First-principles data

La3Fe2O10 (space group C2/m) by r2SCAN+U => volume 12.8 Å³ per atom